Simulation summary

Zr3S2 (I4/mmm) was studied in HSE06+D3(BJ), where its computed VBM–CBM gap equals 0.0 eV.